First-principles data

We ran PBEsol on HSE06 geometries on Vac_O–Vac_Hf in polar orthorhombic HfO2 [Pca2_1] (charge -3, spin 1/2, on the O site with 3 Hf at a mean 2.10 Å, about C1 symmetry, nucleus: O with 2 Hf at 1.93 to 1.99 Å, 3.16 Å from the atom with the most spin) (remark: the electron may be partly the host's own) and found that its isotropic ¹⁷O hyperfine constant A_iso is -9.66 MHz, its ¹⁷O dipolar hyperfine coupling T (A∥ = a_iso + 2T) is -1.25 MHz, its CQ(¹⁷O) is -0.88 MHz and its integrated spin magnetization in the atom's Voronoi volume is 0.036 electrons.

We ran r2SCAN on HSE06 geometries on Cu_Zr in monoclinic ZrO2 [P2_1/c] (charge +2, spin 3/2, about C1 symmetry, nucleus: O with 3 Zr at 2.08 to 2.18 Å and 1 O at 2.28 Å, 4.97 Å from the atom with the most spin) (remark: a lower, rearranged state exists; the ground state is unsure; in a test radical the isotropic part was over 25% off the all-electron value) and found that its isotropic ¹⁷O hyperfine constant A_iso is -19.7 MHz and its ¹⁷O dipolar hyperfine coupling T (A∥ = a_iso + 2T) is -14.6 MHz.

We ran r2SCAN on HSE06 geometries on Cu_Ti in rutile TiO2 [P4_2/mnm] (charge -2, spin 1/2, about C2h symmetry, nucleus: O with 2 Ti at 1.82 to 1.91 Å and 1 Cu at 2.10 Å, 2.1 Å from the atom with the most spin, mean of 2 alike) (remark: in a test radical the isotropic part was over 25% off the all-electron value) and found that its isotropic ¹⁷O hyperfine constant A_iso is -20.6 MHz and its ¹⁷O dipolar hyperfine coupling T (A∥ = a_iso + 2T) is -8.79 MHz.

When Al_Si–Al_Si in alpha-quartz SiO2 [P3_221] (charge -1, spin 1/2, about C1 symmetry, nucleus: O with 1 Si at 1.58 Å and 1 Al at 1.70 Å, 2.73 Å from the atom with the most spin) is calculated with PBEsol on HSE06 geometries, the isotropic ¹⁷O hyperfine constant A_iso is -1.38 MHz, the ¹⁷O dipolar hyperfine coupling T (A∥ = a_iso + 2T) is -15.3 MHz, the CQ(¹⁷O) is -3.00 MHz and the integrated spin magnetization in the atom's Voronoi volume is 0.096 electrons.

When Vac_Al–Ge_Al in sapphire (Al2O3) (charge +1, spin 3/2, about C3 symmetry, nucleus: O with 4 Al at 1.86 to 2.04 Å, 2.28 Å from the atom with the most spin, mean of 3 alike) is calculated with PBEsol on HSE06 geometries (remark: a state with opposed spins is lower; the ground state is unsure), the isotropic ¹⁷O hyperfine constant A_iso is -8.13 MHz, the ¹⁷O dipolar hyperfine coupling T (A∥ = a_iso + 2T) is -9.22 MHz, the CQ(¹⁷O) is 3.35 MHz and the integrated spin magnetization in the atom's Voronoi volume is 0.169 electrons.

When N_O in ZnO (zinc oxide) (charge +1, spin 1, about C1 symmetry, nucleus: O with 4 Zn at 1.96 to 1.99 Å, 3.12 Å from the atom with the most spin) is calculated with PBEsol on HSE06 geometries (remark: this charge is never the stable one), the isotropic ¹⁷O hyperfine constant A_iso is -3.04 MHz, the ¹⁷O dipolar hyperfine coupling T (A∥ = a_iso + 2T) is -4.08 MHz, the CQ(¹⁷O) is -0.59 MHz and the integrated spin magnetization in the atom's Voronoi volume is 0.049 electrons.

We ran HSE06 hybrid DFT on O_i in InGaZnO4 (indium gallium zinc oxide) [P2/m] (Ga and Zn ordered in rows, charge -1, spin 1/2, about Cs symmetry, nucleus: O with 1 Ga at 1.82 Å, 1 O at 2.08 Å, 2 Zn at 2.15 to 2.17 Å and 1 In at 2.31 Å, 2.08 Å from the atom with the most spin) (remark: this charge is never the stable one; the state is in doubt) and found that its isotropic ¹⁷O hyperfine constant A_iso is -95.1 MHz, its ¹⁷O dipolar hyperfine coupling T (A∥ = a_iso + 2T) is -75.4 MHz, its CQ(¹⁷O) is -5.69 MHz, its ηQ is 0.70, its integrated spin magnetization in the atom's Voronoi volume is 0.443 electrons and its s-projected spin magnetization within the atom's PAW sphere is 0.014 electrons.

When Cu on Hf's site in HfZrO4 [Pc] (polar orthorhombic phase, Hf and Zr in alternate (001) planes, charge -1, spin 1, about C1 symmetry, nucleus: O with 1 Cu at 2.09 Å, 1 Hf at 2.13 Å and 2 Zr at 2.13 to 2.25 Å, 2.09 Å from the atom with the most spin) is calculated with PBEsol on HSE06 geometries, the isotropic ¹⁷O hyperfine constant A_iso is -20.3 MHz, the ¹⁷O dipolar hyperfine coupling T (A∥ = a_iso + 2T) is -12.1 MHz, the CQ(¹⁷O) is -2.36 MHz and the integrated spin magnetization in the atom's Voronoi volume is 0.150 electrons.